Simulation summary

At the r2SCAN+rVV10 level, tetragonal Sr4Bi2Sb (I-42d) shows a DOS(E_F) (with SOC) of 0.44 per eV per atom.
According to DFT-r2SCAN, orthorhombic Hf2Co3Si4 (Cmce) has a DOS(E_F) (with SOC) of 0.45 per eV per atom and a cohesion energy calculated with SO coupling of 5.64 eV atom⁻¹.
At the r2SCAN+rVV10 level, NiRu3Sb12 (R-3) shows a DOS(E_F) (with SOC) of 0.59 per eV per atom.
At the DFT-r2SCAN level, In2Ga2Sn (P4/mbm) shows a DOS(E_F) (with SOC) of 0.40 per eV per atom.
According to DFT-r2SCAN, Sc4IrAu2 (R-3m) has a DOS(E_F) (with SOC) of 0.74 per eV per atom.
At the DFT-r2SCAN level, orthorhombic HfNbCr (Imma) shows a DOS(E_F) (with SOC) of 0.84 per eV per atom and a cohesion energy calculated with SO coupling of 5.21 eV atom⁻¹.
At the DFT-r2SCAN level, rhombohedral Rb3Sr3IrO8 (R-3m) shows a DOS(E_F) (with SOC) of 0.41 per eV per atom.
At the DFT-r2SCAN level, trigonal LiPt2CdGa2 (P-3m1) shows a DOS(E_F) (with SOC) of 0.28 per eV per atom.
At the DFT-r2SCAN level, monoclinic Mg2AgAu2 (C2/m) shows a DOS(E_F) (with SOC) of 0.26 per eV per atom.
According to DFT-r2SCAN, cubic CaPd4Bi (F-43m) has a DOS(E_F) (with SOC) of 0.71 per eV per atom.
According to r2SCAN+rVV10, Np3Te4 (I-43d) has a DOS(E_F) (with SOC) of 0.56 per eV per atom.
At the DFT-r2SCAN level, orthorhombic Pd4SnTe (Cmcm) shows a DOS(E_F) (with SOC) of 0.32 per eV per atom.
According to DFT-r2SCAN, tetragonal HfPd2Ag (P4/mmm) has a DOS(E_F) (with SOC) of 0.31 per eV per atom.
According to DFT-r2SCAN, monoclinic WPd2Pt3 (P2/m) has a DOS(E_F) (with SOC) of 0.74 per eV per atom.
According to DFT-r2SCAN, tetragonal Nb3W4Mo (P4/mmm) has a DOS(E_F) (with SOC) of 0.46 per eV per atom.
According to DFT-r2SCAN, cubic Mn2WGa (Fm-3m) has a DOS(E_F) (with SOC) of 0.41 per eV per atom.